Simulation summary

Pnma Pt3Ge2(001) on Pnnm FeP2(010)
functional: r2SCAN+rVV10
remark: this method failed a lab check: work of separation
work of separation: 1.83 J/m^2